rev-vdW-DF2 gives (N,N'-diisopropylacetamidinato)copper dimer adsorbed on bare Cu(111) (coverage 0.67 per nm², intact) a shortest interfacial Cu–Cu bond (adsorbate–surface) of 2.60 Å. rev-vdW-DF2 predicts that Cu(iPr-amd) adsorbed on Al-terminated θ-CuAl2(001) precovered with 21.9 Cu per nm² (1.83 nm² cell, iPr-amd: N,N'-diisopropylacetamidinate) (remark: the surface itself rearranges; the layer rearranges into a lower form than its reference; the layer is metastable) has a minimum Cu(ads)-Cu(surf) bond distance of 2.40 Å, a d$_{min}$(N–Cu), adsorbate N to surface Cu of 2.03 Å, a r$_{max}$(C–C), adsorbate-internal bonds of 1.53 Å, a Cu-N bond length of the adsorbed species of 1.96 Å and a d$_{max}$(C-N) within the adsorbate of 1.50 Å.